Relaxed structures from a DFT study of W on Al's site in Al4Sb3As (P-43m)

They can include metastable forms and reference structures, such as a clean host or a free molecule. Learned potentials proposed many of the starting structures, and made any amorphous part.

A periodic cell (Al23As6Sb18W, charge +3), relaxed in r2SCAN+rVV10:
48
Lattice="-6.0351 -6.0351 6.0351 -6.0351 6.0351 6.0351 -6.0351 0 -12.0703" pbc="T T T"
Sb -9.058 -0.01 -9.04
Al -7.509 1.389 -7.445
Sb -9.106 -3.056 -5.973
As -6.028 0.008 -6.027
Sb -9.037 3.024 -6.04
W -10.647 -4.64 -4.623
Al -10.631 1.454 -4.593
Al -4.61 1.46 -4.556
Al -7.436 -1.401 -4.531
Sb -11.971 -3.062 -3.057
Sb -15.065 -0.018 -3.023
Sb -9.059 0.022 -3.031
Sb -3.041 -0.011 -3.018
Sb -12.088 3.029 -3.01
Al -13.476 1.384 -1.472
Al -10.543 -1.396 -1.386
Al -4.604 -1.433 -1.44
Al -7.465 1.455 -1.439
Al -10.674 4.574 -1.421
Sb -9.056 -3.048 0.022
As -12.044 0.01 0.007
As -6.044 -0.001 -0.003
Sb -9.023 3.05 -0.023
Al -13.47 -1.461 1.404
Al -7.47 -1.434 1.446
Al -10.575 1.463 1.43
Al -7.481 4.618 1.446
Al -1.501 -1.484 1.466
Al -4.617 1.44 1.458
Sb -12.071 -2.987 3.046
Sb -6.04 -3.044 3.005
Sb -9.043 -0.002 3.009
Sb -15.106 0.069 2.995
Sb -12.048 3 2.995
Sb -6.061 3.022 3.005
Al -4.555 4.551 4.547
Al -7.526 -4.566 4.559
Al -10.597 -1.433 4.599
Al -4.677 -1.413 4.558
Al -7.496 1.461 4.574
Al -13.435 1.497 4.654
As -12.05 -0.01 6.045
As -6.04 0.028 6.032
Sb -9.077 3.014 6.015
As -6.05 6.002 6.014
Sb -9.062 -3.039 6.052
Al -7.489 -1.427 7.416
Al -10.605 1.44 7.478

A periodic cell (Al23As6Sb18W, charge +1, atomic moments summing to 1.7 μB), relaxed in r2SCAN+rVV10 with forces of up to 0.16 eV/Å left:
48
Lattice="-6.0351 -6.0351 6.0351 -6.0351 6.0351 6.0351 -6.0351 0 -12.0703" pbc="T T T"
Sb -9.057 -0.004 -9.04
Al -7.486 1.422 -7.468
Sb -9.047 -3.015 -6.016
As -6.033 0.002 -6.029
Sb -9.04 3.018 -6.038
W -10.661 -4.638 -4.636
Al -7.459 -1.426 -4.55
Al -10.619 1.452 -4.586
Al -4.597 1.459 -4.578
Sb -12.039 -3.019 -3.021
Sb -15.074 -0.009 -3.021
Sb -9.046 0.017 -3.015
Sb -3.03 -0.002 -3.025
Sb -12.073 3.018 -3.011
Al -13.499 1.423 -1.454
Al -10.573 -1.427 -1.422
Al -4.587 -1.44 -1.442
Al -7.473 1.46 -1.442
Al -10.645 4.585 -1.434
Sb -9.044 -3.02 0.019
As -12.054 0.001 -0.001
As -6.035 0.002 -0.004
Sb -9.044 3.033 -0.007
Al -13.496 -1.449 1.425
Al -4.593 1.439 1.449
Al -10.603 1.453 1.441
Al -7.485 4.6 1.447
Al -1.487 -1.482 1.472
Al -7.471 -1.438 1.453
Sb -12.071 -3.001 3.029
Sb -6.03 -3.022 3.014
Sb -15.084 0.024 3.02
Sb -9.046 0.004 3.016
Sb -12.048 3.017 3.016
Sb -6.048 3.012 3.002
Al -7.516 -4.564 4.557
Al -10.612 -1.439 4.589
Al -4.619 -1.437 4.591
Al -13.482 1.483 4.618
Al -7.487 1.456 4.583
Al -4.564 4.551 4.552
Sb -9.059 -3.019 6.042
As -12.069 -0.005 6.037
As -6.035 0.02 6.034
Sb -9.066 3.009 6.031
As -6.075 5.989 5.992
Al -7.475 -1.439 7.453
Al -10.62 1.439 7.483

A periodic cell (Al23As6Sb18W, charge -1, atomic moments summing to 1.6 μB), relaxed in r2SCAN+rVV10 with forces of up to 0.14 eV/Å left:
48
Lattice="-6.0351 -6.0351 6.0351 -6.0351 6.0351 6.0351 -6.0351 0 -12.0703" pbc="T T T"
Sb -9.047 0.005 -9.032
Al -7.439 1.482 -7.511
Al -10.599 4.55 -7.492
Al -10.599 -1.437 -7.433
As -6.019 0.02 -6.057
Sb -9.052 -3.015 -5.952
As -12.067 0.02 -6.018
Sb -9.015 3.023 -6.026
W -10.763 -4.735 -4.796
Al -7.447 -1.415 -4.591
Al -10.605 1.463 -4.577
Al -4.59 1.464 -4.61
Al -13.471 -1.45 -4.541
Sb -11.947 -3.061 -3.072
Sb -6.026 -3.007 -3.004
Sb -15.067 0.002 -2.99
Sb -9.04 0.005 -3.01
Sb -3.042 0.003 -3.046
Sb -12.057 3.026 -2.994
Al -10.578 4.638 -1.475
Al -4.574 -1.452 -1.439
Al -10.628 -1.439 -1.439
Al -13.514 1.469 -1.403
Al -7.469 1.453 -1.448
Sb -9.032 -3.002 0.006
As -12.059 0.01 0.019
As -6.026 -0.006 -0.001
Sb -9.044 3.026 -0.008
Al -4.575 1.432 1.442
Al -13.524 -1.405 1.49
Al -7.466 -1.448 1.464
Al -10.617 1.465 1.453
Al -7.48 4.583 1.453
Sb -12.058 -3.012 3.022
Sb -6.015 -3.006 3.043
Sb -9.044 0.009 3.022
Sb -15.13 0.123 2.958
Sb -6.026 2.998 3.001
Al -7.539 -4.553 4.554
Al -10.616 -1.442 4.599
Al -13.517 1.444 4.594
Al -7.471 1.45 4.599
As -6.219 5.897 5.902
As -12.077 -0.005 6.046
Sb -9.047 -2.992 6.06
Sb -9.086 2.971 6.051
Al -10.635 1.415 7.513
Al -7.536 4.529 7.517

A periodic cell (Al23As6Sb18W, charge -1, atomic moments summing to 2.9 μB), relaxed in r2SCAN+rVV10 with forces of up to 0.15 eV/Å left:
48
Lattice="-6.0351 -6.0351 6.0351 -6.0351 6.0351 6.0351 -6.0351 0 -12.0703" pbc="T T T"
Sb -9.046 0.003 -9.033
Al -7.481 1.495 -7.483
Al -10.584 -1.468 -7.439
As -6.035 0.033 -6.052
Sb -9.009 -3.035 -5.969
As -12.061 -0.009 -6.022
Sb -9.059 3.041 -6.018
W -10.743 -4.714 -4.727
Al -7.454 -1.417 -4.596
Al -10.618 1.461 -4.584
Al -4.593 1.467 -4.605
Al -13.481 -1.467 -4.548
Sb -3.039 -0.002 -3.052
Sb -12.005 -3.033 -2.988
Sb -6.026 -3.003 -3.01
Sb -15.056 0 -2.991
Sb -9.046 0.003 -3.016
Sb -12.058 3.043 -3.028
Al -7.481 1.458 -1.456
Al -10.614 4.649 -1.482
Al -4.571 -1.455 -1.449
Al -10.622 -1.424 -1.423
Al -13.499 1.487 -1.431
Sb -9.031 -2.997 0.015
As -12.065 0.027 0.015
As -6.032 -0.007 -0.017
Sb -9.063 3.034 -0.022
Al -1.493 -1.473 1.448
Al -4.579 1.416 1.433
Al -7.485 4.566 1.447
Al -13.537 -1.395 1.463
Al -7.464 -1.44 1.466
Al -10.617 1.466 1.454
Sb -12.072 -3 3.012
Sb -6.017 -3.015 3.037
Sb -9.048 0.007 3.027
Sb -15.071 0.106 3.021
Sb -6.031 2.973 2.985
Al -4.588 4.56 4.549
Al -7.521 -4.588 4.55
Al -10.613 -1.454 4.598
Al -7.471 1.442 4.602
Al -13.48 1.459 4.626
As -6.167 5.898 5.898
Sb -9.039 -3.018 6.049
Sb -9.083 2.975 6.047
As -12.061 -0.017 6.06
Al -10.621 1.414 7.513

A periodic cell (Al23As6Sb18W, charge -3), relaxed in r2SCAN+rVV10 with forces of up to 0.24 eV/Å left:
48
Lattice="-6.0351 -6.0351 6.0351 -6.0351 6.0351 6.0351 -6.0351 0 -12.0703" pbc="T T T"
Al -6.942 -0.933 -10.149
Sb -9.072 0.049 -8.97
Al -7.41 1.482 -7.495
Al -10.579 -1.453 -7.443
Sb -9.31 -3.256 -5.957
As -6.057 -0.079 -6.027
Sb -8.94 2.965 -5.969
W -11.326 -5.303 -5.306
Al -7.602 -1.587 -4.634
Al -10.623 1.439 -4.595
Al -4.583 1.372 -4.555
Al -13.485 -1.448 -4.529
Sb -11.995 -3.261 -3.277
Sb -15.03 0.08 -3.065
Sb -9.053 -0.019 -3.016
Sb -2.884 0.2 -2.875
Sb -11.979 2.978 -2.899
Al -10.698 -1.577 -1.589
Al -4.447 -1.44 -1.43
Al -13.552 1.506 -1.402
Al -7.461 1.464 -1.431
Al -10.496 4.604 -1.423
Al -16.207 -0.964 -0.957
Sb -9.11 -3.03 -0.019
As -12.095 -0.066 -0.047
As -6.01 0.003 -0.011
Sb -8.963 3.051 0.09
Al -7.52 -1.41 1.417
Al -10.639 1.43 1.396
Al -13.527 -1.428 1.54
Al -4.605 1.488 1.496
Al -7.416 4.637 1.61
Sb -15.318 0.086 2.789
Sb -12.026 -3.004 3.04
Sb -6.006 -2.918 2.953
Sb -9.029 0.077 3.033
Sb -12.041 3.029 3.016
Sb -5.817 3.16 3.171
Al -13.645 1.436 4.454
Al -10.63 -1.372 4.603
Al -7.448 1.594 4.62
Al -7.042 -4.184 5.034
As -6.673 5.375 5.416
As -12.158 0.043 5.997
As -6.052 0 6.025
Sb -9.113 -2.913 6.086
Sb -8.931 3.137 6.233
Al -10.629 1.49 7.416

A periodic cell (Al23As6Sb18W, charge -2, atomic moments summing to 0.9 μB), relaxed in r2SCAN+rVV10 with forces of up to 0.27 eV/Å left:
48
Lattice="-6.0351 -6.0351 6.0351 -6.0351 6.0351 6.0351 -6.0351 0 -12.0703" pbc="T T T"
Al -6.949 -0.989 -10.217
Sb -9.067 -0.004 -8.975
Al -7.453 1.473 -7.508
Al -10.581 -1.486 -7.393
As -6.088 -0.073 -6.067
As -12.066 0.01 -6.033
Sb -8.94 2.978 -5.953
Sb -9.222 -3.244 -5.902
W -11.193 -5.202 -5.164
Al -7.547 -1.557 -4.601
Al -10.599 1.433 -4.579
Al -4.671 1.422 -4.643
Al -13.436 -1.477 -4.546
Sb -11.945 -3.235 -3.195
Sb -3.076 0.051 -3.07
Sb -15.009 0.027 -3.045
Sb -9.034 -0.019 -3.006
Sb -11.964 2.973 -2.905
Al -10.66 -1.534 -1.529
Al -4.481 -1.475 -1.369
Al -13.527 1.484 -1.409
Al -7.457 1.461 -1.433
Al -10.5 4.59 -1.406
Al -16.255 -0.988 -0.944
Sb -9.078 -3.016 0.004
As -12.072 -0.046 -0.017
As -6.009 0.019 0.004
Sb -8.955 3.034 0.09
Al -7.489 -1.4 1.437
Al -10.612 1.43 1.433
Al -13.501 -1.429 1.549
Al -4.617 1.475 1.538
Al -7.369 4.6 1.567
Sb -15.28 0.056 2.837
Sb -5.981 -2.938 2.962
Sb -12.03 3.018 3.046
Sb -12.017 -2.999 3.06
Sb -9.003 0.073 3.062
Sb -5.806 3.184 3.204
Al -7.638 -4.311 4.45
Al -13.632 1.441 4.48
Al -10.62 -1.366 4.622
Al -7.43 1.603 4.63
As -6.653 5.707 5.435
As -12.13 0.061 6.009
Sb -9.117 -2.931 6.109
Sb -8.878 3.161 6.249
Al -10.57 1.483 7.427

A periodic cell (Al23As6Sb18W, charge -2, atomic moments summing to 2.3 μB), relaxed in r2SCAN+rVV10 with forces of up to 0.16 eV/Å left:
48
Lattice="-6.0351 -6.0351 6.0351 -6.0351 6.0351 6.0351 -6.0351 0 -12.0703" pbc="T T T"
Al -6.697 -0.667 -10.068
Sb -9.052 -0.004 -9.017
Al -7.551 1.517 -7.454
Al -10.568 -1.499 -7.436
As -12.052 -0.002 -6.052
As -6.08 -0.005 -6.07
Sb -9.092 3.09 -5.982
Sb -9.128 -3.118 -5.889
W -10.935 -4.879 -4.689
Al -13.452 -1.458 -4.576
Al -7.488 -1.471 -4.602
Al -4.644 1.445 -4.642
Al -10.646 1.467 -4.572
Sb -3.099 -0.016 -3.089
Sb -12.027 -3.053 -2.983
Sb -6.015 -3.012 -2.995
Sb -15.05 0.01 -3.05
Sb -9.051 0.005 -3.025
Sb -12.077 3.014 -2.967
Al -7.471 1.44 -1.452
Al -4.485 -1.547 -1.386
Al -10.632 -1.427 -1.431
Al -13.569 1.486 -1.405
Al -10.58 4.547 -1.409
Sb -9.047 -2.989 0.029
As -12.09 0.019 0.018
As -6.006 -0.026 -0.047
Sb -9.017 2.981 0.048
Al -4.56 1.395 1.415
Al -13.563 -1.369 1.507
Al -7.453 -1.408 1.459
Al -10.624 1.431 1.478
Al -7.458 4.58 1.47
Sb -12.086 -3.001 3.009
Sb -5.977 -2.994 2.963
Sb -6.029 2.933 2.975
Sb -9.039 0.007 3.056
Sb -15.158 0.075 3.077
Al -7.548 -4.523 4.406
Al -10.62 -1.46 4.601
Al -13.514 1.457 4.607
Al -7.539 1.512 4.67
As -6.226 5.907 5.634
Sb -9.025 -3.025 6.029
As -12.072 -0.01 6.036
Sb -8.893 3.147 6.244
Al -10.554 1.469 7.387
Al -10.596 -1.479 10.499

A periodic cell (Al23As6Sb18W, charge -2, atomic moments summing to 3.3 μB), relaxed in r2SCAN+rVV10 with forces of up to 0.17 eV/Å left:
48
Lattice="-6.0351 -6.0351 6.0351 -6.0351 6.0351 6.0351 -6.0351 0 -12.0703" pbc="T T T"
Al -7.143 -1.121 -10.541
Sb -9.02 0.016 -9.025
Al -7.508 1.525 -7.463
Al -10.55 -1.479 -7.429
As -6.093 -0.016 -6.057
As -12.04 0.016 -6.044
Sb -9.078 3.07 -5.981
Sb -9.202 -3.151 -5.865
Al -7.537 -1.493 -4.602
Al -13.458 -1.431 -4.568
Al -4.642 1.429 -4.634
Al -10.64 1.473 -4.552
W -10.929 -4.938 -4.529
Sb -3.062 -0.007 -3.105
Sb -12.048 -2.984 -2.973
Sb -6.029 -2.996 -2.975
Sb -15.038 0.03 -3.033
Sb -9.055 0.005 -3.005
Sb -12.068 3.04 -2.963
Al -7.476 1.458 -1.456
Al -4.508 -1.479 -1.424
Al -10.653 -1.404 -1.408
Al -13.572 1.513 -1.373
Al -10.588 4.591 -1.414
Sb -9.061 -2.989 0.028
As -12.087 0.045 0.048
As -6.017 -0.012 -0.047
Sb -9.035 2.996 0.041
Al -7.472 -1.399 1.45
Al -4.553 1.391 1.41
Al -7.441 4.584 1.447
Al -13.535 -1.396 1.511
Al -10.626 1.457 1.501
Sb -12.052 -3.014 3.02
Sb -5.997 -2.951 2.984
Sb -6.007 2.947 2.95
Sb -15.043 0.031 3.123
Sb -9.038 0.025 3.067
Al -7.54 -4.535 4.419
Al -10.599 -1.461 4.618
Al -7.476 1.507 4.637
Al -13.483 1.459 4.654
Sb -9.004 -3.028 6.042
As -12.011 0.019 6.075
Sb -8.908 3.147 6.163
Al -10.544 1.506 7.476
Al -10.577 -1.503 10.501
As -12.128 -0.034 11.672

A periodic cell (Al23As6Sb18W, atomic moments summing to 2.3 μB), relaxed in r2SCAN+rVV10 with forces of up to 0.16 eV/Å left:
48
Lattice="-6.0351 -6.0351 6.0351 -6.0351 6.0351 6.0351 -6.0351 0 -12.0703" pbc="T T T"
Sb -9.053 -0.006 -9.028
Al -7.457 1.468 -7.503
Al -10.613 -1.461 -7.437
As -12.063 0.011 -6.023
As -6.031 0.022 -6.047
Sb -9.032 3.027 -6.036
Sb -9.05 -3.022 -5.931
W -10.762 -4.751 -4.747
Al -13.477 -1.46 -4.574
Al -7.445 -1.413 -4.571
Al -10.61 1.457 -4.579
Al -4.602 1.478 -4.604
Sb -3.055 0.005 -3.054
Sb -11.957 -3.029 -3.036
Sb -6.015 -3.006 -3.01
Sb -15.054 -0.008 -2.997
Sb -9.032 0.02 -3.01
Sb -12.069 3.026 -3.003
Al -10.616 4.63 -1.469
Al -10.587 -1.42 -1.425
Al -4.578 -1.443 -1.443
Al -13.513 1.464 -1.411
Al -7.47 1.471 -1.444
Sb -9.028 -2.999 0.02
As -12.052 0.014 0.011
As -6.032 0.001 -0.007
Sb -9.051 3.043 -0.016
Al -4.581 1.424 1.443
Al -10.606 1.467 1.449
Al -7.487 4.593 1.448
Al -13.524 -1.408 1.455
Al -7.459 -1.437 1.466
Sb -12.07 -2.987 3.023
Sb -6.016 -3.019 3.033
Sb -9.043 0.007 3.022
Sb -15.086 0.107 3.013
Sb -6.044 2.988 2.988
Al -7.542 -4.568 4.533
Al -4.571 4.534 4.539
Al -10.609 -1.439 4.601
Al -7.477 1.448 4.597
Al -13.479 1.474 4.623
As -6.201 5.885 5.89
Sb -9.088 2.98 6.039
Sb -9.046 -3.015 6.052
As -12.065 -0.005 6.053
Al -10.62 1.417 7.509
Al -7.546 4.528 7.509

A periodic cell (Al23As6Sb18W, charge +2, atomic moments summing to 1 μB), relaxed in r2SCAN+rVV10 with forces of up to 0.14 eV/Å left:
48
Lattice="-6.0351 -6.0351 6.0351 -6.0351 6.0351 6.0351 -6.0351 0 -12.0703" pbc="T T T"
Al -7.5 1.408 -7.465
Sb -9.107 -3.005 -5.989
As -6.032 0.009 -6.031
Sb -9.035 3.026 -6.035
W -10.671 -4.64 -4.636
Al -10.63 1.45 -4.588
Al -4.602 1.458 -4.57
Al -7.435 -1.421 -4.542
Sb -11.985 -3.011 -3.034
Sb -15.069 -0.009 -3.014
Sb -9.048 0.016 -3.029
Sb -3.032 -0.005 -3.023
Sb -12.082 3.027 -3.003
Al -10.555 -1.409 -1.401
Al -4.588 -1.44 -1.441
Al -13.49 1.41 -1.447
Al -7.464 1.452 -1.438
Al -10.656 4.578 -1.417
Sb -9.047 -3.037 0.017
As -12.046 0.011 0.008
As -6.036 -0.006 -0.007
Sb -9.038 3.031 -0.013
Al -13.482 -1.442 1.421
Al -7.467 -1.444 1.446
Al -4.607 1.438 1.447
Al -10.585 1.454 1.443
Al -7.483 4.603 1.443
Al -1.491 -1.482 1.472
Sb -12.074 -2.998 3.033
Sb -6.033 -3.032 3.007
Sb -15.125 0.038 3.014
Sb -9.044 -0.007 3.012
Sb -3.026 -0.002 3.024
Sb -12.037 3.009 3.011
Sb -6.053 3.012 3
Al -4.558 4.542 4.542
Al -7.517 -4.563 4.556
Al -10.608 -1.439 4.591
Al -4.647 -1.421 4.574
Al -13.455 1.488 4.63
Al -7.494 1.456 4.575
Sb -9.064 -3.028 6.045
As -12.058 -0.01 6.04
As -6.043 0.025 6.033
Sb -9.065 3.01 6.027
As -6.056 5.985 5.993
Al -7.489 -1.433 7.433
Al -10.611 1.44 7.481

A periodic cell (Al23As6Sb18W, charge -2, atomic moments summing to 2.3 μB), relaxed in r2SCAN+rVV10 with forces of up to 0.15 eV/Å left:
48
Lattice="-6.0351 -6.0351 6.0351 -6.0351 6.0351 6.0351 -6.0351 0 -12.0703" pbc="T T T"
Al -7.288 -1.141 -10.428
Sb -9.165 0.007 -8.932
Al -6.707 0.799 -8.302
Al -10.543 4.518 -7.468
Al -10.635 -1.498 -7.327
Sb -8.905 2.93 -6.182
As -6.049 -0.085 -6.049
As -12.077 0.083 -6.013
Sb -9.264 -3.198 -5.783
Al -7.592 -1.482 -4.596
Al -13.531 -1.318 -4.571
Al -4.694 1.473 -4.629
Al -10.585 1.596 -4.621
W -11.121 -4.884 -4.359
Sb -3.121 0.035 -3.053
Sb -6.062 -2.951 -2.953
Sb -15.122 0.068 -2.979
Sb -9.065 0.084 -3.012
Sb -12.077 -2.759 -2.937
Sb -12.075 3.035 -2.947
Al -4.543 -1.463 -1.369
Al -10.632 -1.28 -1.351
Al -13.603 1.543 -1.36
Al -7.45 1.458 -1.437
Al -10.551 4.499 -1.344
Sb -9.094 -2.963 0.033
As -6.028 0.006 0.022
As -12.133 0.09 0.091
Sb -8.997 2.947 0.102
Al -13.667 -1.413 1.432
Al -7.512 -1.393 1.493
Al -4.601 1.442 1.491
Al -10.667 1.475 1.548
Al -7.49 4.626 1.493
Sb -6.047 -2.955 3.038
Sb -12.122 -2.947 3.019
Sb -6.043 3.036 3.021
Sb -15.149 0.039 3.133
Sb -9.076 0.033 3.103
Al -7.578 -4.525 4.499
Al -10.65 -1.444 4.642
Al -13.533 1.484 4.637
Al -7.509 1.53 4.641
As -6.153 5.985 5.766
Sb -9.053 -2.995 6.094
As -12.082 0.042 6.082
Sb -8.955 3.128 6.184
Al -10.611 1.521 7.493

A periodic cell (Al47As12Sb36W, charge +1, atomic moments summing to 1.7 μB), relaxed in r2SCAN+rVV10:
96
Lattice="6.0351 12.0703 6.0351 6.0351 6.0351 -12.0703 -6.0351 12.0703 -6.0351" pbc="T T T"
Al 1.415 16.658 -13.511
Sb 3.014 15.099 -12.078
As -0.005 18.102 -12.053
Sb 3.013 21.122 -12.05
Al 4.586 10.63 -10.652
Al 1.444 13.515 -10.629
Al -1.46 16.646 -10.618
Al 4.581 16.661 -10.622
Al 1.444 19.548 -10.606
Al 4.591 22.699 -10.613
Sb 6.07 9.044 -9.061
Sb 3.028 12.066 -9.057
Sb 6.03 15.092 -9.055
Sb 6.032 21.12 -9.052
Sb 3.014 24.14 -9.051
Sb 6.034 27.148 -9.055
Sb -0.004 15.086 -9.045
Sb 3.018 18.103 -9.048
Al 4.585 7.454 -7.474
Al 1.452 10.611 -7.495
Al 7.515 10.648 -7.456
Al -1.44 13.489 -7.485
Al 4.589 13.52 -7.486
Al 1.452 16.652 -7.48
Al 7.473 16.661 -7.482
Al 4.585 19.553 -7.481
Al 1.448 22.691 -7.481
Al 7.477 22.693 -7.485
Al 4.584 25.582 -7.48
Sb 3.026 9.051 -6.039
As 0.017 12.067 -6.04
As 6.029 12.068 -6.035
Sb -3.026 15.079 -5.999
Sb 3.021 15.086 -6.037
Sb 9.036 15.078 -6.045
As 0.001 18.103 -6.041
As 6.03 18.104 -6.035
Sb 3.017 21.122 -6.036
Sb 9.041 21.121 -6.033
As 6.034 24.137 -6.036
Al 1.441 7.48 -4.591
Al -1.441 10.623 -4.619
Al 4.59 10.617 -4.583
W -4.636 13.469 -4.636
Al 1.464 13.513 -4.59
Al 7.479 13.514 -4.581
Al 10.589 16.625 -4.568
Al -1.421 16.684 -4.556
Al 4.588 16.656 -4.587
Al 1.454 19.549 -4.59
Al 7.473 19.549 -4.589
Al 4.589 22.689 -4.591
Sb 3.012 6.032 -3.008
Sb -0.009 9.064 -3.021
Sb 6.034 9.051 -3.013
Sb -3.027 12.105 -3.026
Sb 3.022 12.067 -3.017
Sb 0.019 15.086 -3.022
Sb 6.034 15.088 -3.018
Sb 3.019 18.105 -3.02
Sb 9.043 18.105 -3.019
Sb -0.01 21.113 -3.034
Sb 6.03 21.118 -3.02
Sb 3.015 24.14 -3.026
Al -1.46 7.486 -1.46
Al 1.449 10.625 -1.453
Al 1.466 22.66 -1.479
Al 1.418 4.595 -1.448
Al 4.584 7.485 -1.446
Al 4.588 13.518 -1.45
Al -1.424 13.555 -1.423
Al 1.457 16.663 -1.444
Al 7.479 16.653 -1.445
Al 4.589 19.547 -1.449
Al -1.442 19.556 -1.441
As -0.003 6.052 -0.003
Sb 3.016 9.056 -0.005
As -0.005 12.064 -0.004
As 6.035 12.069 -0.005
Sb 3.017 15.085 -0.003
Sb 9.05 15.083 -0.004
As -0.002 18.1 -0.001
As 6.034 18.102 0
Sb 3.015 21.113 0
Al 1.445 7.499 1.445
Al 4.588 10.626 1.439
Al 1.44 13.525 1.441
Al 7.48 13.514 1.439
Al 4.585 16.658 1.442
Al 1.446 19.543 1.447
Sb 3.015 6.052 3.014
Sb 3.002 12.06 3.002
Sb 6.037 15.087 3.007
Sb 3.013 18.098 3.014
Al 4.551 13.54 4.552
As 5.993 12.033 5.994

A periodic cell (Al47As12Sb36W, charge -1, atomic moments summing to 2.8 μB), relaxed in r2SCAN+rVV10:
96
Lattice="6.0351 12.0703 6.0351 6.0351 6.0351 -12.0703 -6.0351 12.0703 -6.0351" pbc="T T T"
Sb 0.013 15.093 -15.084
Al 1.485 16.686 -13.547
Sb 3.03 9.052 -12.059
As 0.005 12.072 -12.066
Sb -3.012 15.089 -12.066
Sb 3.015 15.088 -12.075
As 0.015 18.106 -12.082
Sb 3.028 21.131 -12.076
Al 4.615 10.612 -10.607
Al 1.443 13.525 -10.614
Al -1.435 16.666 -10.628
Al 4.59 16.652 -10.628
Al 1.457 19.557 -10.633
Al 4.59 22.695 -10.619
Sb 3.039 6.039 -9.054
Sb 6.126 9.08 -9.085
Sb 3.011 12.07 -9.058
Sb 6.031 15.08 -9.053
Sb 3.024 18.106 -9.058
Sb 0.006 21.122 -9.055
Sb 0.005 9.055 -9.048
Sb -3.019 12.072 -9.03
Sb -0.021 15.078 -9.04
Sb 6.045 21.129 -9.05
Sb 3.022 24.148 -9.048
Al 4.643 7.507 -7.522
Al 1.448 10.631 -7.476
Al 7.478 10.646 -7.459
Al 4.58 13.512 -7.482
Al 1.453 16.647 -7.496
Al 7.479 16.658 -7.492
Al 10.596 19.544 -7.502
Al 4.593 19.558 -7.484
Al 1.45 22.696 -7.482
Al 7.495 22.69 -7.469
Al 4.598 25.596 -7.48
Al -1.482 13.535 -7.427
Sb 3.032 9.044 -6.056
As 0.025 18.11 -6.057
As 0.007 6.036 -6.03
Sb -3.01 9.056 -6.022
As -0.004 12.068 -6.023
As 6.017 12.077 -6.012
Sb 3.018 15.087 -6.031
Sb 9.018 15.059 -6.043
As 6.04 18.108 -6.034
Sb 3.031 21.137 -6.034
Sb -3.039 15.103 -5.934
W -4.734 13.4 -4.733
Al 1.465 7.482 -4.591
Al -1.462 10.641 -4.558
Al 4.578 10.614 -4.584
Al 1.441 13.522 -4.581
Al 7.462 13.512 -4.574
Al 10.592 16.606 -4.596
Al -1.418 16.684 -4.589
Al 4.589 16.662 -4.586
Al 1.462 19.546 -4.612
Al 7.493 19.554 -4.583
Al 4.592 22.708 -4.573
Sb -0.001 21.094 -3.057
Sb 0.009 3.014 -3.001
Sb -3.011 6.034 -3.012
Sb 3.016 6.022 -3.02
Sb 0.006 9.047 -3.023
Sb -3.025 12.139 -3.049
Sb 3.016 12.07 -3.013
Sb 0.002 15.096 -3.008
Sb 6.037 15.102 -3.007
Sb -3.01 18.101 -3.01
Sb 3.024 18.115 -3.015
Al 4.59 7.476 -1.458
Al -1.446 13.508 -1.451
Al -1.448 19.556 -1.453
Al 1.442 22.639 -1.474
Al 1.464 4.568 -1.41
Al -1.437 7.483 -1.442
Al 1.445 10.615 -1.447
Al 4.588 13.522 -1.444
Al 1.455 16.661 -1.445
Al 7.498 16.671 -1.444
Al 4.592 19.561 -1.437
As 0.003 6.035 0.004
Sb 3.021 9.044 -0.007
As -0.001 12.063 -0.004
As 6.039 12.073 0.004
Sb 3.023 15.093 0.009
As 0.002 18.109 0.001
Al 4.582 10.62 1.442
Al 1.432 13.514 1.43
Al 1.454 7.475 1.452
Al 7.488 13.519 1.459
Al 4.604 16.654 1.46
Al 1.453 19.552 1.452
Sb 2.991 12.074 2.987
As 5.902 11.927 5.899
